| Formula | Theory | Closest atomic contact across the interface [Å] | Potential step due to the interface dipole [eV] |
|---|---|---|---|
| Fm-3m ZrB12(110) on F-43m LiAlGe(110) | r²SCAN+rVV10 | 2.12 | 1.26 |